Calculated properties

CrPd14Te [P4/mmm] | r2SCAN | size of the spin moment per chromium atom with spin-orbit interaction included 3.39 μB | spin contribution to the total magnetic moment with SOC 2.82 μB per formula unit
Ac₆O₁₂Tc [R-3] | r2SCAN | size of the spin moment per technetium atom with spin-orbit interaction included 0.57 μB | spin contribution to the total magnetic moment with SOC 0.99 μB per formula unit
PuSeTe₂ [Cmcm] | r2SCAN+rVV10 | size of the spin moment per plutonium atom with spin-orbit interaction included 4.66 μB
Ir₂Ni₂Ru [Immm] | r2SCAN | size of the spin moment per nickel atom with spin-orbit interaction included 0.49 μB | size of the spin moment per iridium atom with spin-orbit interaction included 0.15 μB | spin contribution to the total magnetic moment with SOC 1.19 μB per formula unit
Cl₆MgNpTl [P-31c] | r2SCAN+rVV10 | size of the spin moment per neptunium atom with spin-orbit interaction included 3.55 μB
Br₆NaPuTl [P-31c] | r2SCAN+U | size of the spin moment per plutonium atom with spin-orbit interaction included 3.83 μB | spin contribution to the total magnetic moment with SOC 3.86 μB per formula unit
As₂CrNi₇Te₂ [I4/mmm] | r2SCAN | size of the spin moment per chromium atom with spin-orbit interaction included 2.58 μB | spin contribution to the total magnetic moment with SOC 3.15 μB per formula unit
Na₂PuScTe₄ [P2/m] | r2SCAN+rVV10 | size of the spin moment per plutonium atom with spin-orbit interaction included 4.77 μB
Pu₂Se₆Tl₃V [C2/m] | r2SCAN+rVV10 | size of the spin moment per plutonium atom with spin-orbit interaction included 4.46 μB | size of the spin moment per vanadium atom with spin-orbit interaction included 2.32 μB | spin contribution to the total magnetic moment with SOC 11.71 μB per formula unit
Cu₅Ni₂Pt₄ [P2/m] | r2SCAN | size of the spin moment per nickel atom with spin-orbit interaction included 0.89 μB
I₅KMnSn [C2/c] | r2SCAN+U+rVV10 | size of the spin moment per manganese atom with spin-orbit interaction included 4.51 μB
C14 Laves phase Mn₂Th | r2SCAN | size of the spin moment per manganese atom with spin-orbit interaction included 3.77 μB | spin contribution to the total magnetic moment with SOC 0.12 μB per formula unit